DFT results

compound  space group  theory  result
hexagonal NaPo  P6<sub>3</sub>/mmc  DFT-PBEsol  ω<sub>ln</sub> 3.9 meV; London penetration depth λ<sub>L</sub> in the clean limit 53 nm; intrinsic coherence length ξ<sub>0</sub> 510 nm; spread of SC gap Δ(k) over the FS 96 %; product λ⟨ω²⟩ of EPC constant and mean square phonon frequency 34 meV²
L10 ZrHg  P4/mmm  DFT-PBEsol  ω<sub>ln</sub> 11.5 meV; London penetration depth λ<sub>L</sub> in the clean limit 42 nm; intrinsic coherence length ξ<sub>0</sub> 693 nm; product λ⟨ω²⟩ of EPC constant and mean square phonon frequency 98 meV²; depairing current density J<sub>d</sub> of the defect-free crystal 8 MA/cm²
KYPd2P2  P63/mmc  DFT-PBEsol  ω<sub>ln</sub> 13.9 meV; London penetration depth λ<sub>L</sub> in the clean limit 56 nm; intrinsic coherence length ξ<sub>0</sub> 106 nm; spread of SC gap Δ(k) over the FS 24 %; product λ⟨ω²⟩ of EPC constant and mean square phonon frequency 235 meV²
hexagonal BaCuP  P6<sub>3</sub>/mmc  DFT-PBEsol  ω<sub>ln</sub> 15.1 meV; product λ⟨ω²⟩ of EPC constant and mean square phonon frequency 68 meV²
LuPdCd  P-62m  DFT-PBEsol  ω<sub>ln</sub> 8.4 meV; London penetration depth λ<sub>L</sub> in the clean limit 70 nm; intrinsic coherence length ξ<sub>0</sub> 408 nm; product λ⟨ω²⟩ of EPC constant and mean square phonon frequency 59 meV²
orthorhombic scandium digermanide  Cmcm  DFT (r2SCAN)  ω<sub>ln</sub> 16.7 meV; λ<sub>L</sub> (clean limit, r2SCAN) 43 nm; r2SCAN superconducting coherence length in the clean limit 584 nm; superconducting gap variation over the Fermi surface (r2SCAN) 43 %; r2SCAN product λ⟨ω²⟩ of EPC constant and mean square phonon frequency 186 meV²
cubic Li<sub>2</sub>AgSi  F-43m  DFT-PBEsol  ω<sub>ln</sub> 20.7 meV; product λ⟨ω²⟩ of EPC constant and mean square phonon frequency 276 meV²
cubic LiY<sub>2</sub>Ga  Fm-3m  DFT-PBEsol  ω<sub>ln</sub> 15.5 meV; product λ⟨ω²⟩ of EPC constant and mean square phonon frequency 75 meV²; thermodynamic critical magnetic field at 0 K 0 mT